DFT (LDA) gives orthorhombic lithium calcium chloride (LiCaCl₃) (Cmc2₁) ([001], [010] shear strain component = +3.38%) a strain energy of 1.000 meV atom⁻¹ and a shearing stress of 0.467 GPa. rev-vdW-DF2 gives trigonal Nb1 Se2 Te2 W1 (P3m1) ((0001) plane strained biaxially by +1%, remaining dimensions unchanged) a strain energy of 2.282 meV atom⁻¹ and an average in-plane stress (tensile positive) of 1.628 GPa. DFT-PBEsol gives monoclinic ordered GaSb₀.₂₅As₀.₇₅ (Cm) (+3% strain along the [001] axis, no transverse cell relaxation) a strain energy of 7.697 meV atom⁻¹ and a uniaxial stress σ (positive in tension) of 3.337 GPa. TM gives monoclinic lithium lanthanum tantalum oxide (LiLa₂TaO₆) (P2₁/c) ([100], [010] shear strain component = +3.6%) a strain energy of 2.855 meV atom⁻¹ and a shearing stress of 1.937 GPa. r2SCAN+D3(BJ) predicts that triclinic C₂H₆N₁₀S₂ (P1̄) (+1% (001) biaxial strain) has a strain energy of 0.308 meV atom⁻¹ and an average in-plane stress (tensile positive) of 0.490 GPa. SevenNet-l3i5 (machine-learned potential) predicts that tetragonal Pt-Rh-Ni-Al compound PtRhNiAl₃ (P4mm) (uniaxial strain ε = -1.2% along [110]) has a strain energy of 0.439 meV atom⁻¹ and a uniaxial stress σ (positive in tension) of -0.855 GPa. MACE-MPA-0 (machine-learned potential) gives tetragonal copper thallium telluride (CuTlTe₂) (I4̄2d) ([100], [001] shear strain component = +1.12%) a strain energy of 0.197 meV atom⁻¹ and a shearing stress of 0.174 GPa. DFT-PBEsol predicts that orthorhombic calcium scandate (Pnma) ([100], [010] shear strain component = +1.8%) has a strain energy of 0.885 meV atom⁻¹ and a shearing stress of 1.357 GPa. MACE-MPA-0 (machine-learned potential) predicts that orthorhombic Co-Ni-Ag-Cu compound CoNiAgCu (Pmm2) (+1% strain along the [001] axis, no transverse cell relaxation) has a strain energy of 0.849 meV atom⁻¹ and a uniaxial stress σ (positive in tension) of 2.020 GPa. PET-MAD-S 1.6 (machine-learned potential) predicts that monoclinic zirconium tantalum boride (ZrTa₅B₆) (C2/m) (-1% (001) biaxial strain) has a strain energy of 3.668 meV atom⁻¹ and an average in-plane stress (tensile positive) of -4.824 GPa. DFT (r2SCAN) gives trigonal sodium lithium actinium phosphide (NaLi₂AcP₂) (P3̄m1) (uniaxial strain ε = -0.8% along [0001]) (remark: doubtful: the cell may not be fully relaxed) a strain energy of 0.358 meV atom⁻¹ and a uniaxial stress σ (positive in tension) of -0.843 GPa. SOGGA predicts that rock-salt yttrium mononitride (-1.6% (110) biaxial strain) has a strain energy of 9.137 meV atom⁻¹ and an average in-plane stress (tensile positive) of -6.482 GPa. r2SCAN+D3(BJ) predicts that monoclinic titanium tin sulfide (Ti₄SnS₁₀) (C2/m) (+2.4% (001) biaxial strain) has a strain energy of 6.246 meV atom⁻¹ and an average in-plane stress (tensile positive) of 2.172 GPa. MACE-MPA-0 (machine-learned potential) predicts that tetragonal Mg-Zr compound Mg₅Zr₃ (I4/mmm) ((001) plane strained biaxially by -4.5%, remaining dimensions unchanged) has a strain energy of 46.40 meV atom⁻¹ and an average in-plane stress (tensile positive) of -8.153 GPa. MACE-MPA-0 (machine-learned potential) gives hexagonal C2 Ge1 Sc3 (P6₃/mmc) (-2.25% (112̄0) biaxial strain) a strain energy of 11.30 meV atom⁻¹ and an average in-plane stress (tensile positive) of -5.344 GPa. PET-OMat-S (machine-learned potential) gives cubic copper chromium aluminum selenide (CuCr₄AlSe₈) (F4̄3m) (uniaxial strain ε = +2% along [110]) a strain energy of 2.281 meV atom⁻¹ and a uniaxial stress σ (positive in tension) of 1.773 GPa. PET-MAD-S 1.6 (machine-learned potential) predicts that hexagonal magnesium copper palladium germanide (Mg₄CuPdGe₂) (P6̄m2) (uniaxial strain ε = -1% along [11̄00]) has a strain energy of 0.617 meV atom⁻¹ and a uniaxial stress σ (positive in tension) of -1.074 GPa. MACE-MPA-0 (machine-learned potential) gives Ag (Im-3m) (+1.2% uniaxial strain along [001]) a strain energy of -0.065 meV atom⁻¹ and a uniaxial stress σ (positive in tension) of -0.105 GPa. DFT-PBEsol predicts that Ca3RhCu (P21/m) (-0.8% biaxial strain in the (100) plane) has a strain energy of 0.839 meV atom⁻¹ and an average in-plane stress (tensile positive) of -0.605 GPa. MACE-MPA-0 (machine-learned potential) predicts that orthorhombic ordered Hf₀.₅Ti₀.₅Si₂ (F222) ((001) plane strained biaxially by +2.4%, remaining dimensions unchanged) has a strain energy of 17.64 meV atom⁻¹ and an average in-plane stress (tensile positive) of 7.122 GPa. PET-OMAD-S (machine-learned potential) predicts that orthorhombic Cr-Mn-Ni compound CrMn₃Ni₂ (Amm2) (+0.8% (001) biaxial strain) has a strain energy of 1.478 meV atom⁻¹ and an average in-plane stress (tensile positive) of 2.841 GPa. DFT (r2SCAN) gives monoclinic zinc tungstate (+2% strain along the [001] axis, no transverse cell relaxation) a strain energy of 3.811 meV atom⁻¹ and a uniaxial stress σ (positive in tension) of 5.677 GPa. CHGNet 0.3.0 (machine-learned potential) gives tetragonal U-Os-Ga compound UOsGa₅ (P4/mmm) (+2% (100) biaxial strain) a strain energy of 2.929 meV atom⁻¹ and an average in-plane stress (tensile positive) of 1.624 GPa. DFT (r2SCAN) predicts that Ruddlesden-Popper Ba₄Zr₃S₁₀ (I4/mmm) (uniaxial strain ε = +3% along [110]) has a strain energy of 6.272 meV atom⁻¹ and a uniaxial stress σ (positive in tension) of 2.517 GPa.